{"formula": "Ni₂Mn₃TiP₆O₂₄", "sg": "P1", "xc": "r2SCAN+U", "second-order elastic constant C24 [GPa]": -0.9, "second-order elastic constant C25 [GPa]": 16.8, "second-order elastic constant C26 [GPa]": -0.2, "second-order elastic constant C34 [GPa]": -0.7, "second-order elastic constant C35 [GPa]": 12.3, "second-order elastic constant C36 [GPa]": -2.4}
{"formula": "Fe₃WP₆O₂₄", "sg": "R3", "xc": "r2SCAN+U", "second-order elastic constant C15 [GPa]": 3.9}
{"formula": "Mn₂YGeN", "sg": "Cmcm", "xc": "r2SCAN", "second-order elastic constant C44 [GPa]": 80.9, "second-order elastic constant C55 [GPa]": 75.3, "second-order elastic constant C66 [GPa]": 67.1}
{"formula": "SnNbNi₂", "sg": "P6₃/mmc", "xc": "r2SCAN", "second-order elastic constant C11 [GPa]": 279, "second-order elastic constant C12 [GPa]": 161, "second-order elastic constant C13 [GPa]": 134, "second-order elastic constant C33 [GPa]": 259, "second-order elastic constant C44 [GPa]": 71.1}
{"formula": "Pd₃Te₂", "sg": "Cmcm", "xc": "r2SCAN", "second-order elastic constant C11 [GPa]": 155, "second-order elastic constant C12 [GPa]": 82.9, "second-order elastic constant C13 [GPa]": 104, "second-order elastic constant C22 [GPa]": 141, "second-order elastic constant C23 [GPa]": 101, "second-order elastic constant C33 [GPa]": 173}
{"formula": "Zr2TiN3", "sg": "Immm", "xc": "r2SCAN", "second-order elastic constant C11 [GPa]": 466, "second-order elastic constant C12 [GPa]": 127, "second-order elastic constant C13 [GPa]": 189, "second-order elastic constant C22 [GPa]": 562, "second-order elastic constant C23 [GPa]": 130, "second-order elastic constant C33 [GPa]": 465}
{"formula": "TiRhPt2", "sg": "P4/mmm", "xc": "r2SCAN", "second-order elastic constant C11 [GPa]": 398, "second-order elastic constant C12 [GPa]": 196, "second-order elastic constant C13 [GPa]": 192, "second-order elastic constant C33 [GPa]": 392, "second-order elastic constant C44 [GPa]": 161, "second-order elastic constant C66 [GPa]": 166}
{"formula": "GaRhSc", "sg": "P-62m", "xc": "r2SCAN", "second-order elastic constant C11 [GPa]": 169, "second-order elastic constant C12 [GPa]": 130, "second-order elastic constant C13 [GPa]": 121, "second-order elastic constant C33 [GPa]": 131, "second-order elastic constant C44 [GPa]": 49.8}
{"formula": "HgZnSe2", "sg": "Cm", "xc": "r2SCAN+rVV10", "second-order elastic constant C44 [GPa]": 25.0, "second-order elastic constant C55 [GPa]": 20.7, "second-order elastic constant C66 [GPa]": 14.3, "second-order elastic constant C15 [GPa]": 2.1, "second-order elastic constant C25 [GPa]": 6.2, "second-order elastic constant C35 [GPa]": -9.2}
{"formula": "Mn3Al9Si", "sg": "P63/mmc", "xc": "r2SCAN", "second-order elastic constant C11 [GPa]": 236, "second-order elastic constant C12 [GPa]": 79.5, "second-order elastic constant C13 [GPa]": 51.4, "second-order elastic constant C33 [GPa]": 218, "second-order elastic constant C44 [GPa]": 78.4}
{"formula": "KAs", "sg": "P2₁2₁2₁", "xc": "r2SCAN+rVV10", "second-order elastic constant C44 [GPa]": 6.9, "second-order elastic constant C55 [GPa]": 15.3, "second-order elastic constant C66 [GPa]": 5.1}
{"formula": "SnS", "sg": "Cmcm", "xc": "r2SCAN+rVV10", "remark": "elastically unstable", "second-order elastic constant C44 [GPa]": -2.9, "second-order elastic constant C55 [GPa]": 17.2, "second-order elastic constant C66 [GPa]": -4.2}
{"formula": "Mo₂NdRbO₈", "sg": "Pbcn", "xc": "r2SCAN", "second-order elastic constant C44 [GPa]": 13.6, "second-order elastic constant C55 [GPa]": 31.8, "second-order elastic constant C66 [GPa]": 8.1}
{"formula": "ErCl₃", "sg": "C2/m", "xc": "r2SCAN+rVV10", "second-order elastic constant C44 [GPa]": 5.1, "second-order elastic constant C55 [GPa]": 5.2, "second-order elastic constant C66 [GPa]": 7.2, "second-order elastic constant C15 [GPa]": -0.1, "second-order elastic constant C25 [GPa]": -0.8, "second-order elastic constant C35 [GPa]": -0.6}
{"formula": "C₂H₇BaO₈P", "sg": "P2₁/c", "xc": "r2SCAN+rVV10", "second-order elastic constant C44 [GPa]": 25.8, "second-order elastic constant C55 [GPa]": 19.5, "second-order elastic constant C66 [GPa]": 19.2, "second-order elastic constant C15 [GPa]": -5.2, "second-order elastic constant C25 [GPa]": -2.6, "second-order elastic constant C35 [GPa]": 0.0}
{"formula": "La2Pt3P", "sg": "Fmmm", "xc": "r2SCAN", "second-order elastic constant C11 [GPa]": 141, "second-order elastic constant C12 [GPa]": 74.2, "second-order elastic constant C13 [GPa]": 81.6, "second-order elastic constant C22 [GPa]": 202, "second-order elastic constant C23 [GPa]": 136, "second-order elastic constant C33 [GPa]": 192}